Computed values

r²SCAN on HSE06 geometries predicts that Al at the Zr position paired with Y at the Zr position in m-ZrO2 (charge -1, spin 1/2, about C1 symmetry, nucleus: Zr with 7 O at 2.03 to 2.35 Å, 2.17 Å from the atom with the most spin) (remark: this charge is never the stable one; the isotropic part is numerically unsure by about 3 MHz; the isotropic part lacks core polarization; in a test radical the isotropic part was over 25% off the all-electron value) has a ⁹¹Zr Fermi contact term A_iso of 11.0 MHz.